{"compound": "tetragonal ordered BeS0.5Se0.5", "space_group": "I-42d", "system": "point defect As_S, 1-in-8 replacement", "method": "r²SCAN+rVV10", "remark": "doubtful", "total magnetic moment per cell [μB]": 0.333, "maximum site-projected spin moment [μB]": 0.100}
{"compound": "orthorhombic Ag1 C1 N1 S1", "space_group": "Pnnm", "system": "point defect Hg_Ag, 1-in-8 replacement", "method": "PBEsol", "remark": "doubtful: the moment doesn't fit the electron count, so bands are partly filled on this k-mesh", "total magnetic moment per cell [μB]": 0.778, "maximum site-projected spin moment [μB]": 0.168}
{"compound": "monoclinic Bi1 Cl6 Y1", "space_group": "C2", "system": "point defect S_Cl (site 2 of 3), 1-in-24 replacement", "method": "PBEsol+SOC", "total magnetic moment per cell [μB]": 1.002, "maximum site-projected spin moment [μB]": 0.505, "maximum on-site orbital magnetic moment (absolute value) [μB]": 0.007}
{"compound": "monoclinic AlNbO4", "space_group": "C2/m", "system": "point defect Sn_Al, 1-in-6 replacement", "method": "TM", "total magnetic moment per cell [μB]": 1.002, "maximum site-projected spin moment [μB]": 0.609}
{"compound": "hexagonal Mg1 Mo1 N2", "space_group": "P63/mmc", "system": "point defect Cr_Mg, 1-in-8 replacement", "method": "r²SCAN+rVV10", "total magnetic moment per cell [μB]": 4, "maximum site-projected spin moment [μB]": 3.005}
{"compound": "cubic F6 Fe1 Fr3", "space_group": "Fm-3m", "system": "point defect Zn_Fe, 1-in-4 replacement", "method": "r²SCAN", "remark": "doubtful: the moment doesn't fit the electron count, so bands are partly filled on this k-mesh", "total magnetic moment per cell [μB]": 14.63, "maximum site-projected spin moment [μB]": 4.010}
{"compound": "InGaAl3P5", "space_group": "P1", "system": "neutral Al vacancy (site 2 of 3), 40-atom cell", "method": "r²SCAN", "total magnetic moment per cell [μB]": 3, "maximum site-projected spin moment [μB]": 0.398}
{"compound": "orthorhombic Ag2 Cd1 S4 Si1", "space_group": "Pmn21", "system": "point defect Nb_Ag, 1-in-8 replacement", "method": "LDA", "total magnetic moment per cell [μB]": 3.922, "maximum site-projected spin moment [μB]": 1.891}
{"compound": "orthorhombic Ba2 S3 Zn1", "space_group": "Pnma", "system": "neutral point defect V_Ba (10-fold site), 48-atom simulation cell", "method": "PBEsol", "remark": "doubtful: the moment doesn't fit the electron count, so bands are partly filled on this k-mesh", "total magnetic moment per cell [μB]": 1.136, "maximum site-projected spin moment [μB]": 0.086}
{"compound": "monoclinic Ca1 Cd1 I4", "space_group": "C2/m", "system": "point defect Se_I (next to 1 Ca and 2 Cd), 1-in-24 replacement", "method": "r²SCAN+D3(BJ)", "total magnetic moment per cell [μB]": 1, "maximum site-projected spin moment [μB]": 0.570}
{"compound": "tetragonal Cs1 Mg2 Rb1 Sb2", "space_group": "P4mm", "system": "neutral point defect V_Mg, 24-atom simulation cell", "method": "r²SCAN", "remark": "doubtful: the moment doesn't fit the electron count, so bands are partly filled on this k-mesh", "total magnetic moment per cell [μB]": 1.5, "maximum site-projected spin moment [μB]": 0.214}
{"compound": "TaMoSe2Te2", "space_group": "P3m1", "system": "Sb substituting for Te (site 1 of 4), 1 in 12", "method": "rVV10", "remark": "doubtful", "total magnetic moment per cell [μB]": 0.787, "maximum site-projected spin moment [μB]": 0.145}
{"compound": "K2FeO6I", "space_group": "Fm-3m", "system": "neutral Fe-on-I antisite, 40-atom cell", "method": "PBEsol", "remark": "not the ground state; doubtful: the moment doesn't fit the electron count, so bands are partly filled on this k-mesh", "total magnetic moment per cell [μB]": 24.39, "maximum site-projected spin moment [μB]": 3.687}
{"compound": "rhombohedral H6 K2 O6 Pb1", "space_group": "R-3", "system": "point defect P_O, 1-in-24 replacement", "method": "r²SCAN+rVV10", "total magnetic moment per cell [μB]": 1}
{"compound": "B1 Ga1 N1 P1", "system": "neutral point defect V_N in a sheet, 32-atom simulation cell", "method": "PBEsol+D3", "total magnetic moment per cell [μB]": 1, "maximum site-projected spin moment [μB]": 0.575}
{"compound": "monoclinic Mg2 N3 Ta1", "space_group": "C2/c", "system": "point defect Si_N (next to 3 Mg and 2 Ta), 1-in-24 replacement", "method": "BLYP", "total magnetic moment per cell [μB]": 0.999, "maximum site-projected spin moment [μB]": 0.234}
{"compound": "monoclinic Al1 Br1 I2", "space_group": "Cm", "system": "neutral point defect V_I (2-fold site), 36-atom simulation cell", "method": "rVV10", "total magnetic moment per cell [μB]": 1, "maximum site-projected spin moment [μB]": 0.119}
{"compound": "trigonal Cd3 Mg1 S3 Se1", "space_group": "P3m1", "system": "neutral point defect V_Cd (site 3 of 3), 32-atom simulation cell", "method": "r²SCAN", "remark": "doubtful", "total magnetic moment per cell [μB]": 0.111, "maximum site-projected spin moment [μB]": 0.042}
{"compound": "In4Al2PAs5", "space_group": "P3m1", "system": "neutral Al-on-As antisite (site 5 of 5), 36-atom cell", "method": "WC", "remark": "doubtful", "total magnetic moment per cell [μB]": 0.248, "maximum site-projected spin moment [μB]": 0.049}
{"compound": "triclinic H3Sn2PCO3Cl2", "space_group": "P-1", "system": "point defect As_C, 1-in-4 replacement", "method": "vdW-DF", "total magnetic moment per cell [μB]": 1, "maximum site-projected spin moment [μB]": 0.209}
{"compound": "anatase titania", "system": "K incorporated on the Ti sublattice, 1 in 10", "method": "PBEsol", "total magnetic moment per cell [μB]": 2.905, "maximum site-projected spin moment [μB]": 0.623}
{"compound": "ilmenite NiTiO3", "space_group": "R-3", "system": "point defect N_O, 1-in-24 replacement", "method": "PBEsol", "remark": "not the ground state", "total magnetic moment per cell [μB]": 15, "maximum site-projected spin moment [μB]": 1.504}
{"compound": "tetragonal Cl4 Cs2 I2 Te1", "space_group": "I4/mmm", "system": "neutral point defect V_Te, 36-atom simulation cell", "method": "LDA", "total magnetic moment per cell [μB]": 4, "maximum site-projected spin moment [μB]": 0.996}
{"compound": "tetragonal Br4 Mo1 O1", "space_group": "I4", "system": "neutral point defect V_Br, 30-atom simulation cell", "method": "LDA", "remark": "doubtful: the moment doesn't fit the electron count, so bands are partly filled on this k-mesh", "total magnetic moment per cell [μB]": 0.711, "maximum site-projected spin moment [μB]": 0.223}
{"compound": "orthorhombic Ni1 O2 Sb1", "space_group": "C2221", "system": "neutral point defect V_Sb, 32-atom simulation cell", "method": "r²SCAN+rVV10", "total magnetic moment per cell [μB]": 11, "maximum site-projected spin moment [μB]": 1.523}
{"compound": "monoclinic Ba2 Bi1 Lu1 O6", "space_group": "C2/m", "system": "point defect Si_Bi, 1-in-4 replacement", "method": "r²SCAN+D3(BJ)", "total magnetic moment per cell [μB]": 1, "maximum site-projected spin moment [μB]": 0.203}
{"compound": "Na2CaGeBr6", "space_group": "R3", "system": "Se substituting for Br (site 1 of 2), 1 in 18", "method": "rev-vdW-DF2", "total magnetic moment per cell [μB]": 1, "maximum site-projected spin moment [μB]": 0.227}
{"compound": "L10 CoNi", "system": "neutral point defect O_i, 32-atom simulation cell", "method": "N12", "remark": "doubtful", "total magnetic moment per cell [μB]": 34.41}
{"compound": "ZnGeO3 ilmenite", "system": "point defect Co_Zn, 25% Co doping", "method": "PBEsol", "total magnetic moment per cell [μB]": 3, "maximum site-projected spin moment [μB]": 2.501}
{"compound": "orthorhombic Hf1 La2 O5", "space_group": "Cmcm", "system": "neutral point defect H_i, 48-atom simulation cell", "method": "PBEsol", "total magnetic moment per cell [μB]": 0.993, "maximum site-projected spin moment [μB]": 0.038}
{"compound": "tetragonal F6 K1 Mn1 Rb2", "space_group": "I4/m", "system": "neutral point defect V_F (4-fold site), 30-atom simulation cell", "method": "r²SCAN+rVV10", "total magnetic moment per cell [μB]": 13, "maximum site-projected spin moment [μB]": 4.246}
{"compound": "orthorhombic O3 Se1 Sr1", "space_group": "Pnma", "system": "point defect Fe_Se, 1-in-8 replacement", "method": "r²SCAN+rVV10", "total magnetic moment per cell [μB]": 4, "maximum site-projected spin moment [μB]": 2.891}